Calculated properties

hexagonal mercury monoxide, under uniaxial strain of +0.75% in the [1-100] direction | PBE+D3(BJ) | lowest optical phonon frequency at Γ (imaginary shown as negative) 37.43 cm-1 | mean high-frequency relative permittivity 6.140 | directionally averaged long-wavelength refractive index 2.478 [measured: unstrained HgO (montroydite, orthorhombic, Pnma): refractive index 2.5 (at 589 nm, single value)]
fluorite-type cobalt disilicide in Fm-3m, under uniaxial strain of +2.4% in the [111] direction | GGA-PBE | lowest optical phonon frequency at Γ (imaginary shown as negative) 307.9 cm-1
In2CN in P4/mmm | GGA-PBE | lowest optical phonon frequency at Γ (imaginary shown as negative) 111.8 cm-1
Ta<sub>2</sub>MoOs intermetallic in Fm-3m, -1.5% (001) biaxial strain | GGA-PBE | lowest optical phonon frequency at Γ (imaginary shown as negative) 157.5 cm-1
Cd2Zn3S3Se2 in R3m | MACE-MPA-0 (machine-learned potential) | lowest optical phonon frequency at Γ (imaginary shown as negative) 30.26 cm-1
TaNbC<sub>2</sub> (tantalum niobium carbide) in P-6, at the lattice parameters of TaNbN<sub>2</sub> | PET-MAD-S 1.6 (machine-learned potential) | lowest optical phonon frequency at Γ (imaginary shown as negative) 139.9 cm-1
PtCuGa intermetallic in F-43m, at the lattice parameters of PtCuNi | GGA-PBEsol | lowest optical phonon frequency at Γ (imaginary shown as negative) 157.5 cm-1
TlInP<sub>2</sub> (thallium indium phosphide) in R3m | r²SCAN | lowest optical phonon frequency at Γ (imaginary shown as negative) 44.14 cm-1
anatase TiO2 in I41/amd, +1% uniaxial strain along [001] | DFT-LDA | lowest optical phonon frequency at Γ (imaginary shown as negative) 160.2 cm-1
InAlAsSb in Pmm2, +3.6% [001] uniaxial strain, lateral dimensions fixed | MACE-MPA-0+D3(BJ) (machine-learned potential) | lowest optical phonon frequency at Γ (imaginary shown as negative) 56.73 cm-1
LiAg6Cd in P4/mmm | PET-OMat-S (machine-learned potential) | lowest optical phonon frequency at Γ (imaginary shown as negative) 67.70 cm-1
SnHfW2Te8 in C2/m, #12 | PET-MAD-S 1.6 (machine-learned potential) | lowest optical phonon frequency at Γ (imaginary shown as negative) -136.2 cm-1
rock-salt lanthanum monoarsenide in Fm-3m, under uniaxial strain of +0.5% in the [111] direction | PET-OMAD-S (machine-learned potential) | lowest optical phonon frequency at Γ (imaginary shown as negative) 108.8 cm-1
MnCo3 in C2/m | MEAM (force field) | lowest optical phonon frequency at Γ (imaginary shown as negative) 132.4 cm-1
Ta<sub>2</sub>NbN<sub>3</sub> (tantalum niobium nitride) in P-6 | PET-MAD-S 1.6 (machine-learned potential) | lowest optical phonon frequency at Γ (imaginary shown as negative) 164.2 cm-1
LaRu<sub>3</sub>Si<sub>2</sub> (lanthanum ruthenium silicide) in P6/mmm | GGA-PBE | lowest optical phonon frequency at Γ (imaginary shown as negative) 37.40 cm-1
Hf3Zr2N5 in R-3m | PET-OMat-S (machine-learned potential) | lowest optical phonon frequency at Γ (imaginary shown as negative) 79.09 cm-1
GeSi<sub>7</sub> in Pmm2 | DFT-LDA | lowest optical phonon frequency at Γ (imaginary shown as negative) 108.7 cm-1
ScAl<sub>2</sub>N<sub>3</sub> (scandium aluminum nitride) in P6<sub>3</sub>mc | GGA-PBEsol | lowest optical phonon frequency at Γ (imaginary shown as negative) 76.46 cm-1 | mean high-frequency relative permittivity 5.550 | directionally averaged long-wavelength refractive index 2.356 | birefringence n<sub>∥</sub> − n<sub>⊥</sub> relative to the optic axis -0.002
PdAu4Cu3Sn4 in C2/m | PET-OMat-S (machine-learned potential) | lowest optical phonon frequency at Γ (imaginary shown as negative) 20.36 cm-1
dirhodium trisulfide in R-3c, at 3 gigapascals | r²SCAN | lowest optical phonon frequency at Γ (imaginary shown as negative) 162.3 cm-1
Al<sub>2</sub>PSb in P-4m2, +2.4% [100] uniaxial strain, lateral dimensions fixed | PBE+D3 | lowest optical phonon frequency at Γ (imaginary shown as negative) 99.40 cm-1
MgAg2In in Fm-3m | PET-OMat-S (machine-learned potential) | lowest optical phonon frequency at Γ (imaginary shown as negative) 78.72 cm-1
Zn2STe in R3m, +2.25% uniaxial strain along [0001] | r²SCAN | lowest optical phonon frequency at Γ (imaginary shown as negative) 57.11 cm-1